Computed values

DD-PBE0 on HSE06 geometries gives a defect pair of a boron substitutional on carbon and the hydrogen interstitial in 4H-silicon carbide (P6_3mc, no. 186) (4H polytype, charge -1, spin 1/2, on the quasi-cubic site of C, about Cs symmetry, nucleus: Si with 1 H at 1.70 Å, 3 C at 1.87 to 1.89 Å and 1 B at 1.99 Å, 1.7 Å from the atom with the most spin) (remark: this charge is never the stable one) an atomic spin population (Voronoi partitioning) of 0.052 electrons. PBEsol on HSE06 geometries predicts that a defect pair of a substitutional germanium atom and a substitutional zinc atom in diamond cubic silicon (Fd-3m, no. 227) (charge +1, spin 3/2, about C3v symmetry, nucleus: Si with 4 Si at 2.36 Å, 5.95 Å from the atom with the most spin, mean of 6 alike) (remark: the ground state is unsure; probably depends on the cell's size; sensitive to the k-mesh) has an atomic spin population (Voronoi partitioning) of 0.029 electrons. HSE predicts that a defect pair of a titanium substitutional on hafnium and a vacancy on the oxygen sublattice in baddeleyite-type hafnium oxide (charge +1, spin 1/2, on the O site with 3 Hf at a mean 2.08 Å, about C1 symmetry, nucleus: Ti with 6 O at 1.96 to 2.28 Å, part of the defect and with the most spin) has an atomic spin population (Voronoi partitioning) of 0.877 electrons, an integrated s spin density inside the atomic PAW sphere of 0.009 electrons, a PAW-sphere p spin population of the atom of 0.009 electrons and a d-orbital spin population in the atom's PAW sphere of 0.800 electrons. PBEsol on HSE06 geometries predicts that a platinum substitutional on silicon in β-silicon nitride (charge -3, spin 1/2, about C1 symmetry, nucleus: Pt with 4 N at 2.00 to 2.28 Å and 1 Si at 2.30 Å, part of the defect and with the most spin) has an atomic spin population (Voronoi partitioning) of 0.532 electrons.